Calculated properties

1. ordered In0.25Ga0.5Al0.25P in P-4m2: GGA-PBEsol (remark: without LO-TO splitting) highest optical phonon frequency at Γ 437 cm-1
2. SnMoO5 in Amm2: SevenNet-l3i5 (machine-learned potential) (remark: without LO-TO splitting) highest optical phonon frequency at Γ 830 cm-1